Calculated properties

CoNi3GeSi3 (#146), (0001)-plane biaxial strain: +1.5% | r2SCAN+rVV10 | DOS near EF (about ±0.2 eV): 0.304 states/eV per atom | E_strained − E_unstrained: 4.741 meV/atom | mean in-plane stress σ∥ (positive = tensile): 4.462 GPa
Co2CuSn4 (#12) | r²SCAN | DOS near EF (about ±0.2 eV): 0.664 states/eV per atom
PdSn4 (Ccce), +1% uniaxial strain along [100] | LAK (remark: doubtful) | DOS near EF (about ±0.2 eV): 0.365 states/eV per atom
ZrHfCu (#107) | EV93 | DOS near EF (about ±0.2 eV): 0.544 states/eV per atom | mean Fermi speed: 3.696 10⁵ m/s
CS2 (P-3m1) | TM | DOS near EF (about ±0.2 eV): 0.370 states/eV per atom | mean Fermi speed: 7.275 10⁵ m/s
Ba2FeIr4Ge3 (#115) | v2-sregTM | DOS near EF (about ±0.2 eV): 0.561 states/eV per atom | spin polarization around the Fermi energy: -30.96 % | largest local spin magnetic moment μ_spin: 3.080 Bohr magnetons
MgPd2Ag (#225) | OFR2 | DOS near EF (about ±0.2 eV): 0.189 states/eV per atom | mean Fermi speed: 9.772 10⁵ m/s
CaPdSn2 (#63), cell parameters taken from BaPdSn2 | r²SCAN | DOS near EF (about ±0.2 eV): 0.454 states/eV per atom
PdAuAg2Sn6 (#3), under uniaxial strain of -1.6% in the [100] direction | LDA | DOS near EF (about ±0.2 eV): 0.397 states/eV per atom
Cr2Fe5Ni (#139) | r²SCAN (remark: doubtful) | DOS near EF (about ±0.2 eV): 0.548 states/eV per atom | spin polarization around the Fermi energy: -86.30 % | largest local spin magnetic moment μ_spin: 3.119 Bohr magnetons
Fe4Co3Ni (#139) | GGA-PBEsol | DOS near EF (about ±0.2 eV): 1.067 states/eV per atom | spin polarization around the Fermi energy: -74.12 % | largest local spin magnetic moment μ_spin: 2.682 Bohr magnetons | magnetocrystalline anisotropy per atom (positive favours an easy axis over an easy plane): 0.016 meV/atom | MAE density (easy axis if positive): 0.229 MJ/m³ | element-resolved orbital moment for the most magnetic element: 0.056 Bohr magnetons
Hf6CuGa2 (#189) | GGA-PBEsol | DOS near EF (about ±0.2 eV): 0.938 states/eV per atom